Within DFT (PBEsol), Cs2PtF6 (P-3m1) is found to have a conduction-band effective mass of 3.36 m_0.